DFT results

| crystal | case | functional | remark | adsorption energy ΔE_ads (exothermic negative) [eV] |
|---|---|---|---|---|
| CH3OH adsorbed on the (10-15) surface of Ru precovered with 1.2 chd per nm² | 1.69 nm² cell, chd: 1,3-cyclohexadiene | r²SCAN+rVV10//rev-vdW-DF2 | the same calculation in rev-vdW-DF2 missed its lab check on clean surfaces | -0.95 |